Calculated properties

Compound, Space group, Method, Cell volume per atom [Å3/atom]
Fe9F29, P63/m, r2SCAN+U, 13.3
WCuSi (tungsten copper silicide), P4/nmm, r2SCAN meta-GGA, 13.3
SrMnN2, P21/c, r2SCAN meta-GGA, 14.7
SrCu2F6 (strontium copper fluoride), Pnma, r2SCAN meta-GGA, 13.2
Fe2VO5 (iron vanadium oxide), Cmc21, r2SCAN+U, 11.2
CaTiVCoCu, Imm2, r2SCAN meta-GGA, 17.6
RbK2LiGe3Si, P212121, r2SCAN meta-GGA, 30.1
Cu2AuGe (copper gold germanide), Pmma, r2SCAN meta-GGA, 15.9